Computed values

When As substituting for Si at the coincidence interface of Pnma NiSi(010) with two sheets of graphene (one solute atom per 1.13 nm², matched at 4:21 surface cells, rotated by 12.6°, graphene strained by 2.4% and 1%) is calculated with rev-vdW-DF2 (remark: not checked against measurements; an idealized interface, with no sites tried inside the graphene), the minimum segregation energy over all sites, relative to a substitutional site in bulk NiSi (negative if bound) is -1.22 eV.